First-principles data

Ti4Al3 in P6/mmm, +4.5% shear strain between [1-100] and [0001]; HSE; calculated bandgap energy 0.00 eV
Cu2HgSiSTe2Se in Cm, no. 8, sheared by +3.6% between the [001] and [010] axes; HSE; calculated bandgap energy 1.07 eV
V2Al in I4/mmm, no. 139; HSEsol+SOC; calculated bandgap energy 0.00 eV
Sc3AlN4 in C2/m; HSE; calculated bandgap energy 1.33 eV